DFT results

crystal & space group & case & functional & remark & half the trace of the surface stress tensor (tensile positive) [N/m] \\
\hline
(0001) rhombohedral Bi₂(SO₄)₃ surface & R3̄, #148 & terminated by BiO₃ over S₃O₃ & DFT (r2SCAN) & - & 0.2 \\
Sm2O2Se & P-3m1 & (0001) surface, ending in O over Sm & DFT (r2SCAN) & 4f levels left out & 4.0 \\
(131) monoclinic Mn₆N surface & C2/m, #12 & terminated by 3 Mn over N & DFT (r2SCAN) & - & 1.0 \\
(001) tetragonal EuPd₂Si₂ surface & I4/mmm, #139 & terminated by a half layer of Eu over Si & DFT (r2SCAN) & - & 0.5 \\
(101) orthorhombic TbZn₃ surface & Pnma, #62 & terminated by TbZn over Zn & DFT (r2SCAN) & - & 0.7 \\
(101̄0) hexagonal La₆NiGa₂ surface & P6̄2m, #189 & terminated by La over Ga & DFT (r2SCAN) & - & 0.5 \\
(011̄2) rhombohedral Rb₂PbCr₂O₈ surface & R3̄m, #166 & terminated by Rb over O and O & DFT (r2SCAN) & - & -0.2 \\
(010) ε-AuSn₂ surface & - & terminated by Sn over Au & DFT (r2SCAN) & - & -0.1 \\
(101̄0) hexagonal LaCuIn surface & P6̄2m, #189 & terminated by La over Cu & DFT (r2SCAN) & - & 0.8 \\
(111) triclinic C₉H₇BrCuN₃O₂ surface & P1̄, #2 & terminated by CNH₂Br over CuC₄N₂H & r2SCAN+rVV10 & - & 0.2 \\
(101̄0) hexagonal Sc₈Se surface & P6̄2m, #189 & terminated by a half layer of Sc₂Se over Sc & DFT (r2SCAN) & - & 0.5 \\
(001) orthorhombic CsPbBr₃ surface & Pnma, #62 & terminated by Br over Cs & r2SCAN+rVV10 & - & 0.0 \\
(110) orthorhombic PBr₇ surface & Pnma, #62 & terminated by Br over a half layer of Br, Br, P, a half layer of Br, 2 Br and Br & r2SCAN+rVV10 & - & 0.2 \\
(101) tetragonal Pt₂CuZn surface & I4/mmm, #139 & terminated by a half layer of Zn over Pt & DFT (r2SCAN) & - & 1.9 \\
(001) orthorhombic CaIr₂B₂ surface & Fddd, #70 & terminated by Ir over CaB₂ & DFT (r2SCAN) & - & 1.1 \\
(100) monoclinic MgB₂O₄ surface & C2/c, #15 & terminated by B over 2 O & DFT (r2SCAN) & - & 1.9 \\
(101̄1) rhombohedral CdSn₂As₂ surface & R3̄m, #166 & terminated by a half layer of Cd over Sn & r2SCAN+rVV10 & - & -0.1 \\
(010) orthorhombic MgZn₂S₃ surface & Imm2, #44 & terminated by ZnS over MgS & DFT (r2SCAN) & - & 0.1 \\
La4As3O4 & Amm2 & (100) surface, ending in half a plane of LaO over As & DFT (r2SCAN) & - & 0.4 \\
(101) tetragonal TiGeSb surface & P4/nmm, #129 & terminated by Sb over Ge & DFT (r2SCAN) & - & 1.6 \\
(001) tetragonal Sr₅Ge₃ surface & I4/mcm, #140 & terminated by a half layer of Ge over 2 Sr & DFT (r2SCAN) & - & -0.7 \\
Rh2MnGa & Fm-3m & (111) surface, ending in half a plane of Mn over Rh & DFT (r2SCAN) & - & 2.2 \\
(021) orthorhombic CrFe₃Al₂ surface & Cmmm, #65 & terminated by a half layer of Al over Fe & DFT (r2SCAN) & - & 1.3 \\
(110) tetragonal Sc₅Si₂Te surface & I4/mcm, #140 & terminated by a half layer of Sc₂Te₂ over 2 Sc & DFT (r2SCAN) & - & 1.3 \\
(110) tetragonal NiScON surface & P4/mmm, #123 & terminated by NiScON over NiScON & DFT (r2SCAN) & - & 2.8 \\
Zr2Ti2N3 & C2/m & (31-1) surface, ending in Ti over Zr2N3 & DFT (r2SCAN) & - & 3.2 \\
(100) monoclinic KCrV₂O₇ surface & P2/c, #13 & terminated by a half layer of K over O & r2SCAN+U & - & 0.0 \\
(110) orthorhombic Sr₂CuF₆ surface & Cmce, #64 & terminated by a half layer of F over Sr & DFT (r2SCAN) & - & 0.5 \\
(100) α-As₂Te₃ surface & - & terminated by Te over As & r2SCAN+rVV10 & - & 0.0 \\
(101) mixed-valence perovskite CsAuI₃ surface & - & terminated by a half layer of Au over I & r2SCAN+rVV10 & - & 0.2 \\
TiP-type HfP & P63/mmc & (10-11) surface, ending in half a plane of P over P and Hf & DFT (r2SCAN) & - & 1.3 \\
(100) orthorhombic Ti₂NiP₅ surface & Pnma, #62 & terminated by P over P and TiNi & DFT (r2SCAN) & - & 1.7 \\